ordered Mg0.5Hg0.25Zn0.25Se (102) surface (I-42m), top layer Mg2HgZnSe4, then Mg2HgZnSe4, from the bulk band edges; r2SCAN+rVV10; electron affinity 4.6 eV
Au3In (Pmmn); r2SCAN; energy of formation -0.1 eV/atom